Computed values

According to r2SCAN, tetragonal CeCo9Ge4 in #140 has a formation enthalpy of -0.2 eV/atom.
At the r2SCAN level, the 237Np Mössbauer spectrum of orthorhombic Ce2Np2S7 in #44 shows a site-averaged isomer shift δ_IS (rel. to NpAl2) of 8 mm/s.
At the r2SCAN level, Ce4O4S3 in Pbam shows an interband ε_2 at 3 eV of 5.9 and an interband ε_2 at 5 eV of 2.1.
At the r2SCAN+U level, tetragonal CuGaRhO4 in #91 shows a rhodium 4d occupation number per atom of 7.3, an occupied Rh 4d band center relative to the valence band maximum of -2.49 eV, an oxygen 2p occupation number per atom of 5.0 and an occupied O 2p band center relative to the valence band maximum of -4.47 eV.
At the r2SCAN level, Pt6InAs in P4/mmm shows an average interband dielectric loss factor ε″ over the 800–2500 nm band of 32.
According to r2SCAN shifted to the HSE06 gap, trigonal Sr3Ga3SbSi2O14 in #150 has a static refractive index n(0) of 1.72, an electronic contribution to the dielectric constant of 2.97, a refractive index at 589 nm of 1.74, a birefringence in the long-wavelength limit of 0.019, an optical birefringence at 589 nm of 0.019 and an Abbe number V_d of 57.
According to r2SCAN, rhombohedral Ra4ScWReO12 in #160 has an average Ra Bader charge of 1.66 e, an average Sc Bader charge of 2.10 e, an average W Bader charge of 3.07 e, an average Re Bader charge of 3.06 e and an average O Bader charge of -1.24 e.
According to r2SCAN, double perovskite Sr2ZnUO6 has a volume of 14 Å^3/atom.